DFT results

CaRhP (P42/mmc) by DFT-PBEsol => V/N 22.1 Å³/atom